DFT results

formula; symmetry; functional; result
MgZr2Ga2 (310); #127; the study of adsorption in HSE06 (starting from r²SCAN's structures); "adsorption energy of H by HSE06 -1.36 eV; adsorption energy of N by HSE06 -2.97 eV; adsorption energy of H less that of N by HSE06 1.61 eV"
L21 ScPd2In (110); -; the study of adsorption in HSE06 (starting from r²SCAN's structures); "adsorption energy of H by HSE06 -0.45 eV; adsorption energy of S by HSE06 -2.055 eV; adsorption energy of H less that of S by HSE06 1.61 eV"